PbMg$_4$CaGe$_2$ [P4/mmm, #123] by DFT-r2SCAN -> net moment 0.00 μB per atom
CuLaPbS$_3$ [Cmcm, #63] by r²SCAN+rVV10 -> volume 23.2 Å³ per atom
Rb2LiSeBr [P4/nmm], temperature: 300 by Boltzmann equation in PET-MAD, on a structure that the potential relaxed and DFT didn't -> mean lattice thermal conductivity at 300 K by the Boltzmann equation in a learned potential 1.10 W/(m K), lattice thermal conductivity in its best direction at 300 K by the Boltzmann equation in a learned potential 1.50 W/(m K), lattice thermal conductivity in its worst direction at 300 K by the Boltzmann equation in a learned potential 0.29 W/(m K), ratio of the best direction's lattice thermal conductivity to the worst's at 300 K by the Boltzmann equation in a learned potential 5.17, mean lattice thermal conductivity with one isotope of each element at 300 K by the Boltzmann equation in a learned potential 1.10 W/(m K), mean width of the phonons, as a share of their frequency, at 300 K by the Boltzmann equation in a learned potential 5.7 %
HfCuTlSe$_3$ [Cmcm, #63] by r²SCAN+rVV10 -> calculated least direct gap 0.73 eV
Al4Sb2O9 [P-3] by DFT-HSE06 -> calculated band gap 4.30 eV
Li3VO4 [P-43m], temperature: 300 by Boltzmann equation in PET-MAD, on a structure that the potential relaxed and DFT didn't -> share of the lattice thermal conductivity that is tunnelling between modes at 300 K by the Boltzmann equation in a learned potential 2 %, share of the heat-carrying phonons' scattering that is by four-phonon collisions at 300 K by the Boltzmann equation in a learned potential 6 %, free path beyond which half of the heat is carried at 300 K by the Boltzmann equation in a learned potential 35.1 nm
K2SiO3 [Cmcm] by DFT-r2SCAN -> static permittivity 5.8
BaSn$_4$O$_8$B$_2$ [P$\bar{1}$, #2] by DFT-r2SCAN -> density 4.39 g/cm³, cohesive energy 5.40 eV/atom